Computed values

r2SCAN + spin-orbit coupling gives triclinic NaAu(IO3)4 in #1 a valence-band spin splitting of 71 meV and a spin splitting ΔCB of 44 meV.
DFT (r2SCAN) predicts that Sr2Cu4GeP3 in P-4m2 has a 450 nm reflectance of 34 %, a 550 nm reflectance of 32 %, a 633 nm reflectance of 41 % and a 650 nm reflectance of 42 %.
r2SCAN+U gives triclinic BaCoRuO5 in #2 a Co–O nearest-neighbor distance of 1.84 Å, a Ru–O nearest-neighbor distance of 1.92 Å and a Ba–O nearest-neighbor distance of 2.67 Å.
DFT (r2SCAN) predicts that monoclinic Ca2Pt2Zn3Ga in #8 has an unscreened Drude plasma frequency ħω_p of 4.50 eV, a smallest principal Drude plasma energy ħω_p of 2.62 eV, a lowest-energy plasmon of 12.11 eV, a LSPR quality factor −ε′/ε″ (λ = 633 nm) of 0.75, a solar absorptance αs (opaque) of 34 % and a visible transmittance T_vis at a film thickness of 10 nm of 33 %.
r2SCAN+rVV10 gives orthorhombic PbYb2Se4 in #62 a N(EF) with SOC of 0.84 per eV per atom.
hybrid DFT (HSE06) gives orthorhombic K2VO2F3 in #62 a computed Eg (direct) of 4.80 eV and a bandgap calculated with spin–orbit coupling (SOC) of 4.80 eV.
DFT (r2SCAN) gives hexagonal MgMn3Ru3As4 in #187 a V/N of 15.3 Å3/atom.
r2SCAN+rVV10 gives RbAlBr4 in Pnma a me* of 0.38 m_0.